Calculated properties

HSE gives CuNiTe [F-43m, #216] (biaxial ε∥ = -1%, (001) plane) a lowest zone-center optical phonon frequency (negative if imaginary) of 111.6 1/cm.
r²SCAN predicts that In2Al3As4Bi [R3m] has a ρ of 5.077 g/cm^3, a mean NN distance of 2.516 Å, a lattice parameter a of 4.232 Å, a cell length c of 51.83 Å and an average distance from the Bi site to its 4 nearest neighbors of 2.715 Å.
GGA-PBEsol predicts that CaZn2GeSi [I-4m2] has a lowest zone-center optical phonon frequency (negative if imaginary) of -45.98 1/cm.
GGA-PBEsol gives ZnCd3Se4 [Amm2, #38] a calculated minimum direct band gap of 0.533 eV.
SevenNet-0 (machine-learned potential) predicts that PtCs2Cl2Br2 [Pmm2, #25] has a formation energy from the elements of -1.4 eV/atom.
r²SCAN gives TaCsOBr4 [C2, #5] (remark: doubtful) a reciprocal of the direction-averaged inverse hole effective mass of 1.642 mₑ.
Experiment gives unstrained Cu (Fm-3m) an electron–phonon coupling constant of 0.13 (average over Fermi surface). GGA-PBEsol gives fcc Cu (+2% uniaxial strain parallel to [110]) a dimensionless electron–phonon coupling λel-ph of 0.122 and an electronic MFP λe (T = 300 K) of 40.22 nm.
r²SCAN0 predicts that GaYN2 [P2/m, #10] has a calculated minimum direct band gap of 3.088 eV.
MACE-MPA-0 (machine-learned potential) predicts that PbSrNa2I6 [R3, #146] has an atomic volume of 43 Å3/atom.
GGA-PBEsol gives Ni3IrY2 [R-3m, #166] (with the lattice vectors of Sc2IrNi3) a resistivity ρ at 300 K of 29 micro-ohm cm.
PET-MAD-S 1.6 (machine-learned potential) gives Cs2GeCl4Br2 [I4/mmm, #139] a formation energy from the elements of -1.6 eV/atom.
GGA-PBEsol gives HfTa2B6 [P6/mmm, #191] (with the lattice vectors of Ta2NbB6) a density of states N(E) averaged over approximately EF ± 0.2 eV of 0.238 states/eV per atom.